Computed values

* monoclinic HfNb2S8Sn (space group P2/m, monoclinic), neutral point defect v_S (next to 1 Hf and 2 Nb), pure-element reservoirs, 24-atom supercell: r²SCAN+rVV10 (remark: doubtful: it includes the strain energy of another functional's geometry) defect formation energy 2.90 eV
* β-H3KSi, neutral point defect H_i, pure-element reservoirs, 40-atom supercell: r2SCAN meta-GGA defect formation energy 0.84 eV
* orthorhombic AlGaIn2N4 (space group Amm2, orthorhombic), neutral point defect v_N (next to 2 Ga and 2 In), pure-element reservoirs, 32-atom supercell: HSE06 hybrid DFT (remark: doubtful: it includes the strain energy of another functional's geometry) defect formation energy 2.48 eV
* Sc2Ga2GeO8 (space group C2/m), neutral Sc-on-Ga antisite, 26-atom cell, from the pure elements: PET-OMat-S+D3(BJ) (machine-learned potential) defect formation energy -4.07 eV
* orthorhombic AgCl3Cs2 (space group Pnma, orthorhombic), neutral point defect H_i, pure-element reservoirs, 48-atom supercell: BEEF-vdW (remark: doubtful: it includes the strain energy of another functional's geometry) defect formation energy 1.74 eV
* orthorhombic Hf3InN (space group Cmcm, orthorhombic), neutral point defect v_In, pure-element reservoirs, 30-atom supercell: HSE06 hybrid DFT (remark: doubtful: it includes the strain energy of another functional's geometry) defect formation energy 2.74 eV
* Ga5AlSb6 (space group Pm), neutral Al interstitial, 24-atom cell, from the pure elements: r²SCAN+SOC (remark: doubtful: it includes the strain energy of another functional's geometry) defect formation energy 1.96 eV
* tetragonal Cu2PdY3 (space group P4/mmm, tetragonal), neutral point defect v_Cu, pure-element reservoirs, 24-atom supercell: SevenNet-0 (machine-learned potential) defect formation energy 0.78 eV
* cubic CdO2 (space group Pa-3, cubic), neutral point defect v_Cd, in the cadmium-rich limit, using a cell of 24 atoms: TPSS (remark: doubtful: it includes the strain energy of another functional's geometry) defect formation energy 3.21 eV
* tetragonal B2GeV5 (space group I4/mcm, tetragonal), neutral point defect O_i, pure-element reservoirs, 32-atom supercell: r2SCAN meta-GGA defect formation energy -2.72 eV
* tetragonal BiCu2Sc2 (space group P4/mbm, tetragonal), neutral point defect v_Bi, pure-element reservoirs, 30-atom supercell: r2SCAN meta-GGA defect formation energy 2.62 eV
* rhombohedral Cd7S6Se (space group R3m, rhombohedral), neutral point defect H_i, pure-element reservoirs, 42-atom supercell: r²SCAN+D3(BJ)-ATM (remark: doubtful: it includes the strain energy of another functional's geometry) defect formation energy 1.89 eV
* tetragonal B2Nb3Ru5 (space group P4/mbm, tetragonal), neutral point defect v_B, pure-element reservoirs, 40-atom supercell: optB88-vdW (remark: doubtful: it includes the strain energy of another functional's geometry) defect formation energy 1.37 eV
* rhombohedral Ni5ScSn5Zr4 (space group R3m, rhombohedral), neutral point defect Zr_Sn (site 3 of 5), pure-element reservoirs, 45-atom supercell: SOGGA11 (remark: doubtful: it includes the strain energy of another functional's geometry) defect formation energy 2.97 eV
* monoclinic Ge2Lu2O7 (space group C2/m, monoclinic), neutral point defect v_O (site 2 of 3), pure-element reservoirs, 33-atom supercell: HSE06 hybrid DFT (remark: doubtful: it includes the strain energy of another functional's geometry) defect formation energy 4.36 eV
* MnPt2Se6, neutral Pt vacancy in a sheet, 27-atom cell, from the pure elements: PET-OMat-S (machine-learned potential) defect formation energy 2.78 eV
* Nb2Te (space group P4/nmm), neutral H interstitial, 24-atom cell, Te-rich: r²SCAN+D3(BJ) defect formation energy -0.33 eV
* orthorhombic ordered Sc0.75In0.25N (space group Cmmm, orthorhombic), neutral point defect v_N (site 1 of 4), pure-element reservoirs, 32-atom supercell: DFT (PBEsol) defect formation energy 2.32 eV
* tetragonal Sc3Sn2Zr (space group P-4m2, tetragonal), neutral point defect v_Zr, pure-element reservoirs, 24-atom supercell: r2SCAN meta-GGA defect formation energy 1.55 eV
* hexagonal Br3Ru (space group P63/mcm, hexagonal), neutral point defect v_Br, in the ruthenium-rich limit, using a cell of 24 atoms: PET-MAD-S 1.6 (machine-learned potential) (remark: doubtful: it includes the strain energy of another functional's geometry) defect formation energy 1.57 eV
* ZrAl3 (space group C2/m), neutral Zr-on-Al antisite (site 3 of 3), 32-atom cell, Al-rich: DFT (PBEsol) (remark: doubtful: it relaxed to a cell whose proportions differ from the given one's by over 8%) defect formation energy 2.67 eV
* monoclinic BaIn8Mg4 (space group C2/m, monoclinic), neutral point defect H_i, pure-element reservoirs, 26-atom supercell: HSE06 hybrid DFT (remark: doubtful: it includes the strain energy of another functional's geometry) defect formation energy 0.32 eV
* hexagonal CaCuSb (space group P63/mmc, hexagonal), neutral point defect v_Cu, pure-element reservoirs, 24-atom supercell: DFT (PBEsol) defect formation energy 0.17 eV
* tetragonal Ba2Ga4Ge3Zn (space group P-4m2, tetragonal), neutral point defect v_Ba, pure-element reservoirs, 30-atom supercell: DFT (PBEsol) (remark: doubtful) defect formation energy 3.05 eV